- WPtS4 [P2/m, #10]: PBE+D3(BJ) energy of formation -0.41 eV per atom